Simulation summary

[DD-PBE0 on HSE06 geometries] wurtzite gallium mononitride (#186), Ga-site Al paired with a N self-interstitial, charge +1, spin 1, about Cs symmetry, nucleus: Ga with 4 N at 1.90 to 1.96 Å, 1.96 Å from the atom with the most spin, mean of 2 alike: e²qQ/h for ⁶⁹Ga = 47.0 MHz, spin density integrated over the atom's Voronoi cell = 0.032 electrons
[r2SCAN on HSE06 geometries] beta-gallium sesquioxide, Ga-site Mg paired with an O vacancy, charge 0, spin 1/2, on the O site with 3 Ga at a mean 1.91 Å and the Ga site with 6 O at a mean 2.00 Å, about C1 symmetry, nucleus: Ga with 3 O at 1.84 to 1.87 Å, with the most spin (remark: this charge is never the stable one): e²qQ/h for ⁶⁹Ga = 18.3 MHz, spin density integrated over the atom's Voronoi cell = 0.464 electrons
[r2SCAN on HSE06 geometries] InGaZnO4 (P2/m), Hf on In's site next to a vacancy of In, Ga and Zn ordered in rows, charge -1, spin 1/2, on the In site with 6 O at a mean 2.19 Å and the In site with 6 O at a mean 2.19 Å, about C1 symmetry, nucleus: Ga with 5 O at 1.87 to 2.17 Å, 4.8 Å from the atom with the most spin: e²qQ/h for ⁶⁹Ga = 8.06 MHz, spin density integrated over the atom's Voronoi cell = 0.000 electrons